Q: What does PET-OMAD-S (machine-learned potential) give for CaCuP (P63/mmc)?
A: The lowest optical phonon at the zone centre (negative if imaginary) is 100.6 cm⁻¹.